Within DFT (r2SCAN), hexagonal Ba1 S3 Si1 [P6₃/mmc] is found to have a D_calc of 3.87 g/cm³, an energy relative to competing phases of 217 meV/atom and an E_coh per atom of 4.47 eV atom⁻¹.
Within r2SCAN+rVV10, tetragonal Cl6 Cs2 Cu1 H1 [P4₂/mnm] is found to have an E_f of -1.38 eV atom⁻¹.
Within DFT-PBEsol, Hf2BeSi [Amm2] is found to have an E_f of -0.63 eV atom⁻¹.
Within DFT (r2SCAN), tetragonal Ca1 P2 Tc2 [I4/mmm] is found to have a theoretical band gap of 0.00 eV.
Within DFT (r2SCAN), orthorhombic Cs2 Po1 Se2 [Immm] is found to have an E_f of -1.03 eV atom⁻¹.
rhombohedral Mg2 O8 Pt3 [R3̄m] was studied in G₀W₀@r2SCAN, where its minimum direct gap from r²SCAN-based G₀W₀ equals 3.65 eV and its Eg,dir − Eg (G0W0 on r2SCAN) equals 0.10 eV.
AgHg2AsI2 [I-42d] was studied in hybrid DFT (HSE06), where its theoretical band gap equals 0.92 eV.
Within r2SCAN+rVV10, trigonal Hf1 S1 Se1 [P3m1] is found to have a magnetic moment per atom of 0.00 Bohr magnetons per atom.
Within hybrid DFT (HSE06), cubic Ba2 Hf1 O6 Ti1 [Fm3̄m] is found to have an atomic volume of 13.5 Å3/atom.
Within DFT (r2SCAN), orthorhombic In2 Li1 Ti1 [Cmmm] is found to have a magnetic moment per atom of 0.00 Bohr magnetons per atom.
Within DFT (r2SCAN), tetragonal Cd2 S4 Sn1 [I4̄2m] is found to have an atomic volume of 26.8 Å3/atom.
Within DFT (r2SCAN), NaAsF6 [Fm-3m] is found to have an atomic volume of 16.1 Å3/atom.